Calculated properties

Calculations on Fe7Ni5 in Cmmm, no. 65 with r2SCAN yield a shear modulus G of 63 GPa and an E-modulus of 171 GPa.